DFT results

When an In atom (neighbours O at 2.13, 2.13, 2.18, 2.20, 2.23 and 2.37 Å; nearest metal Ga at 2.99 Å; 4.37 Å from the defect) at interstitial H (charge 0; as H on metal; nearest metals Zn at 1.7 Å, In at 2.2 Å, Ga at 2.7 Å, Ga at 3.1 Å and Ga at 3.2 Å) in amorphous InGaZnO4 (a-InGaZnO4) is calculated with HSE06 on r2SCAN geometries (remark: a learned potential made the glass; the structure isn't a minimum in HSE06; this form is never the stable one in HSE06), the net s spin on the atom (in its PAW sphere) is -0.001 electrons, the net p spin on the atom (in its PAW sphere) is 0.000 electrons and the net d spin on the atom (in its PAW sphere) is 0.000 electrons.